| Crystal | Case | Theory | Remark | Segregation energy from a substitutional site in bulk Ir (negative if bound) [eV] |
|---|---|---|---|---|
| Si solute at the fcc Ir Σ5 (001) twist grain boundary | substituted for the most compressed Ir atom, one solute atom per 0.74 nm² of grain boundary | r²SCAN | this method missed its lab check | -0.10 |